Within PBEsol, B2 Hf3 N1 (space group P3̄m1, No. 164) (+2.4% [0001] uniaxial strain) is found to have an atomic volume of 13 Å³/atom.
Ruddlesden-Popper strontium orthostannate (space group I4/mmm, No. 139) (3 GPa) was studied in vdW-DF-cx, where its atomic volume equals 15 Å³/atom.